Computed values

Formula	Case	Theory	Remark	FS segregation energy with the solute in its most stable site on either fracture surface, interstitial site in bulk Ta as zero (negative = bound) [eV]
H in bcc Ta at the Σ = 3 symmetric tilt boundary, GB plane (111), rotation axis [1-10]	one impurity atom per 0.76 nm²	r²SCAN	not checked against measurements; the host has moments that may be an artifact	-0.49